Computed values

## a-InGaZnO4 (cooling rate 270 K/ps), O atom (neighbours Ga at 1.85 Å (which has 4 O), Zn at 2.23 Å (5 O), In at 2.23 Å (3 O), In at 2.25 Å (5 O); 4.51 Å from the defect) at an O vacancy holding one H (charge 0; as H on metal; the missing O was bonded to 1 In and 3 Zn; nearest metals Zn at 1.9 Å, Zn at 2.1 Å, Zn at 2.3 Å, In at 2.5 Å and Ga at 3.7 Å)
HSE06 on r²SCAN geometries results
remark: not checked against measurements; a learned potential made the glass; the structure isn't a minimum in HSE06; this form is never the stable one in HSE06
isotropic ¹⁷O hyperfine coupling: -108 MHz
principal ¹⁷O hyperfine value (smallest in size): -92.0 MHz
principal ¹⁷O hyperfine value (middle in size): -93.0 MHz
principal ¹⁷O hyperfine value (largest in size): -137 MHz